Simulation summary

Ag4Si (space group I-42m)
functional: LDA
mean density of states in a window of roughly ±0.2 eV centred on E_F: 0.123 states/eV per atom

Ti₂W₂N₃ (space group #139)
functional: HSE06
mean density of states in a window of roughly ±0.2 eV centred on E_F: 0.269 states/eV per atom
Voigt–Reuss–Hill shear modulus: 209.8 GPa
aggregate Young's modulus Y (VRH): 523.3 GPa
elastic tensor component C11: 716.7 GPa
elastic tensor component C12: 121.5 GPa
elastic tensor component C13: 161.3 GPa

SrMg₃Ag₂ (space group #191)
functional: PBEsol
mean density of states in a window of roughly ±0.2 eV centred on E_F: 0.527 states/eV per atom
Voigt–Reuss–Hill shear modulus: 21.57 GPa
aggregate Young's modulus Y (VRH): 55.70 GPa
elastic tensor component C11: 66.12 GPa
elastic tensor component C12: 25.89 GPa
elastic tensor component C13: 34.34 GPa

MgY₃O (space group #47)
functional: rMS-RPBEl
mean density of states in a window of roughly ±0.2 eV centred on E_F: 0.771 states/eV per atom